{"formula": "AlGaIn2P4", "sg": "Cm", "case": "-1% biaxial strain parallel to (001)", "xc": "GFN1-xTB (tight binding)", "strain energy per atom [meV atom⁻¹]": 1.681, "average of the two in-plane principal stresses (tension taken as positive) [GPa]": -1.127}
{"formula": "GaInY2O6", "sg": "P-6m2", "case": "+2.4% shear deformation between [11-20] and [0001]", "xc": "MACE-MPA-0 (machine-learned potential)", "strain energy per atom [meV atom⁻¹]": 2.103, "shearing stress [GPa]": 2.039}
{"formula": "Al2GaInP4", "sg": "R3m", "case": "+0.75% biaxial strain parallel to (10-10)", "xc": "MACE-MPA-0 (machine-learned potential)", "strain energy per atom [meV atom⁻¹]": 1.220, "average of the two in-plane principal stresses (tension taken as positive) [GPa]": 1.171}
{"formula": "Ca2SrP2O8", "sg": "R-3m", "case": "+3.6% uniaxial strain along [0001], other dimensions held", "xc": "r2SCAN+rVV10", "strain energy per atom [meV atom⁻¹]": 9.500, "applied uniaxial stress (σ > 0 for tension) [GPa]": 7.212}